DFT results

formula	symmetry	system	theory	remark	result
GeBi₂Te₄	-	2D sheet	LDA	-	calculated electronic band gap 0.97 eV
tetragonal ordered In₀.₇₅Ga₀.₂₅Te	I422	+3% biaxial strain in the (110) plane	r2SCAN	-	volume 33.6 Å^3/atom
HfTi3Si2Ge2	Pm	at 3 GPa	PBEsol	-	unit-cell edge length a 5.070 angstrom; unit-cell parameter b 3.683 angstrom; lattice parameter c 6.595 angstrom; calculated density 7.059 g/cm^3; mean NN distance 2.523 angstrom
LiInBiCl	P-6m2	-	r2SCAN	doubtful	density of states within about 0.2 eV of the Fermi energy 0.869 states/eV per atom
TiSn	P-3m1	-	BLYP	-	net spin moment 0.47 μB/atom
tetragonal Sr₅Fe₂WO₁₀	I4/mmm	-	PBE+U	-	largest atomic spin magnetic moment 4.120 Bohr magnetons
tetragonal Cr₂Tl	I4/mmm	+1.5% uniaxial strain along [001], other dimensions held	PBE	-	density of states within about 0.2 eV of the Fermi energy 0.995 states/eV per atom; average Fermi velocity 2.864 10⁵ m/s; strain energy 1.491 meV per atom; tension-positive uniaxial stress 2.032 GPa
rhombohedral ZrWC₂	R-3m	-	PBEsol	-	density of states within about 0.2 eV of the Fermi energy 0.293 states/eV per atom; average Fermi velocity 5.847 10⁵ m/s